| compound | symmetry | theory | result |
|---|---|---|---|
| Y₃Au₇Ge₄ | C2/m | DFT-r2SCAN | interband ε2 (0.5 eV) 46; interband ε2 (0.75 eV) 41; interband ε2 (1 eV) 31; interband ε2 (1.25 eV) 27; interband ε2 (1.5 eV) 30; interband ε2 (2 eV) 23 |
| RbZnBe₃F₉ | P6̄c2 | DFT-r2SCAN | elastic constant (C11) 85.0 GPa; elastic constant (C12) 35.2 GPa; elastic constant (C13) 38.8 GPa; elastic constant (C33) 83.7 GPa; elastic constant (C44) 23.1 GPa |
| Fr2TlAlCl6 | Fm-3m | DFT-HSE06 | calculated least direct gap 5.08 eV; calculated band gap with spin-orbit coupling 4.44 eV; calculated least direct gap with spin-orbit coupling 4.90 eV |
| Al₁₁S₁₆ | P4̄m2 | DFT-r2SCAN | resistivity times mean free path along worst axis 67.4 ×10⁻¹⁶ Ω m² |
| K₃NaCu₂P₂ | Pm | DFT-r2SCAN | electron effective mass 0.39 electron masses |
| NiIr | R-3m | DFT-r2SCAN | absorption of a small sphere in water (400 to 700 nm) 10 μm²/μm³; absorption of a small sphere in water (700 to 1350 nm) 2.4 μm²/μm³ |
| Pb(XeF2)3(AsF6)2 | C2/m | r2SCAN+rVV10 | electron mass (along a) 0.82 m_e; electron mass (along b) 1.3 m_e; electron mass (normal to the ab plane) 9.2 m_e |
| HfAgSi | P-6m2 | DFT-r2SCAN | mean Bader basin volume (Hf) 14.5 Å³; mean Bader basin volume (Ag) 18.6 Å³; mean Bader basin volume (Si) 17.9 Å³ |
| Sr2PdGa2 | C2/m | DFT-r2SCAN | bulk modulus 43 GPa |
| FeP₂O₆ | C2/c | r2SCAN+U shifted to the HSE06 gap | refractive index at long wavelengths 1.64; electronic permittivity 2.70; refractive index at 589 nm 1.66; birefringence at long wavelengths 0.032; birefringence at 589 nm 0.033; Abbe number 64 |
| Mg₂CuAu₅ | Pbam | DFT-r2SCAN | states at the Fermi level 0.30 per eV per atom |
| Ti5MnIr6 | Immm | DFT-r2SCAN | formation energy -0.89 eV per atom |